interstitial H in non-crystalline In-Hf oxide of metal ratio In:Hf = 5:1 (155-atom sample no. 3) was studied in r²SCAN (remark: a learned potential made the glass; the activation energy is too high, to judge by measurements on In-Ga-Zn oxides), where its long-range migration barrier from the lowest-energy site, charge state +1 equals 1.23 eV.
Within HISS, H interstitial in amorphous In-Sn-Zn-O (In:Sn:Zn = 3:1:2) (145-atom sample no. 3) (remark: a learned potential made the glass; the activation energy is too high, to judge by measurements on In-Ga-Zn oxides) is found to have a long-range migration barrier from the lowest-energy site, charge state +1 of 1.17 eV.
Within HSE06, H interstitial in amorphous In-Sn-Zn-O (In:Sn:Zn = 1:1:1) (150-atom sample no. 2) (remark: a learned potential made the glass; the activation energy is too high, to judge by measurements on In-Ga-Zn oxides) is found to have a long-range migration barrier from the lowest-energy site, charge state +1 of 1.50 eV.
Within r²SCAN, interstitial H in non-crystalline Ga-Zn oxide of metal ratio Ga:Zn = 2:1 (168-atom sample no. 7) (remark: a learned potential made the glass; the activation energy is too high, to judge by measurements) is found to have a long-range migration barrier from the lowest-energy site, charge state +1 of 1.00 eV.
Within HISS, H interstitial in amorphous In-Al-Zn-O (In:Al:Zn = 3:1:2) (154-atom sample no. 4) (remark: a learned potential made the glass; the activation energy is too high, to judge by measurements on In-Ga-Zn oxides) is found to have a long-range migration barrier from the lowest-energy site, charge state +1 of 1.38 eV.
Within r²SCAN, interstitial H in non-crystalline Sn-Zn oxide of metal ratio Sn:Zn = 1:2 (154-atom sample no. 4) (remark: a learned potential made the glass; the activation energy is too high, to judge by measurements on In-Ga-Zn oxides) is found to have a long-range migration barrier from the lowest-energy site, charge state +1 of 1.06 eV.
Within r²SCAN, interstitial H in amorphous In-Sn oxide (In:Sn = 5:1) (155-atom sample no. 5) (remark: a learned potential made the glass; the activation energy is too high, to judge by measurements on In-Ga-Zn oxides) is found to have a long-range migration barrier from the lowest-energy site, charge state +1 of 1.34 eV.
H interstitial in amorphous In-Ga-Zn-O (In:Ga:Zn = 1:4:1) (174-atom sample no. 6) was studied in HISS (remark: a learned potential made the glass; the activation energy is too high, to judge by measurements), where its long-range migration barrier from the lowest-energy site, charge state +1 equals 1.39 eV.
Within r²SCAN, interstitial H in amorphous In-Mg oxide (In:Mg = 5:1) (145-atom sample no. 2) (remark: a learned potential made the glass; the activation energy is too high, to judge by measurements on In-Ga-Zn oxides) is found to have a long-range migration barrier from the lowest-energy site, charge state +1 of 1.50 eV.
interstitial H in non-crystalline In-Si oxide of metal ratio In:Si = 14:1 (152-atom sample no. 1) was studied in r²SCAN (remark: a learned potential made the glass; the activation energy is too high, to judge by measurements on In-Ga-Zn oxides), where its long-range migration barrier from the lowest-energy site, charge state +1 equals 1.29 eV.
hydrogen interstitial in a-SnO2 (156-atom sample no. 3) was studied in HISS (remark: a learned potential made the glass; the activation energy is too high, to judge by measurements on In-Ga-Zn oxides), where its long-range migration barrier from the lowest-energy site, charge state +1 equals 1.34 eV.
V_O in a-In-Ga-Zn-O (In:Ga:Zn = 5:1:3) (168-atom sample no. 5) was studied in HISS (remark: a learned potential made the glass; not checked against measurements), where its long-range migration barrier from the lowest-energy site, charge state +2 equals 1.48 eV.
interstitial H in non-crystalline In-Si oxide of metal ratio In:Si = 5:1 (155-atom sample no. 2) was studied in HSE06 (relaxed in HSE06) (remark: a learned potential made the glass; the activation energy is too high, to judge by measurements on In-Ga-Zn oxides), where its long-range migration barrier from the lowest-energy site, charge state +1 equals 1.31 eV.